First-principles data

According to DFT-r2SCAN, YAl(BO3)2 in R-3 has an EST (hole) of 0.95 eV and a hole polaron level above the VBM of 2.39 eV.